Crystal  Symmetry  System  Functional  Remark  Result
NbCo2  Fd-3m  Au substituting for Nb, 1 in 8  HISS  -  spin polarisation of the electronic states near the Fermi level 18.87 %; maximum local spin moment 2.185 Bohr magnetons
CoMnP6  C2/m, #12  V_Mn⁰, 32-atom cell, chemical potentials of the pure elements  MACE-MPA-0 (machine-learned potential)  -  defect formation enthalpy ΔHf 3.33 eV
GeSi6C6Sn  Cm, #8  Li_i⁰, 42-atom cell, chemical potentials of the pure elements  OFR2  doubtful: it includes the strain energy of another functional's geometry  defect formation enthalpy ΔHf 1.33 eV
Zr3Sc2CaN6  P-1, #2  V_Zr⁰ (site 1 of 2), supercell size: 36 atoms  r²SCAN  -  density of states within about 0.4 eV of the Fermi energy 0.122 states/eV per atom
NbRhNi4  F-43m  Hf substituting for Nb, 1 in 4  SevenNet-0 (machine-learned potential)  -  energy of substitution -1.34 eV
Nb8CN3  P-3m1  neutral N vacancy (site 1 of 2), 48-atom cell, from the pure elements  r²SCAN+SOC  -  defect formation enthalpy ΔHf 3.41 eV
V4Cr3Ru  Pmmm  -  PBEsol  -  K0 252 GPa
La6Ag5Al  Cmmm  (100) surface, 7.9 Å film  BLYP  -  work function Φ 2.11 eV
FeP4 (iron tetraphosphide)  -  slab model of the (110) surface, ~9 Å thick  PBEsol  -  E_vac − E_VBM 5.33 eV
La3Pd3Ge  Imm2  (010) surface, 4.3 Å film  r²SCAN+SOC  -  computed electronic band gap 0.00 eV
Al3MoTi2 (100)  Cmmm, #65  film thickness 6.1 Å  r²SCAN+SOC  doubtful: it includes the strain energy of another functional's geometry  surface energy γ 1.84 J m-2
chromium gallium carbide MAX phase  -  Zr_Ga, 1 in every 8 substituted  HSE06  -  density of states within about 0.4 eV of the Fermi energy 0.393 states/eV per atom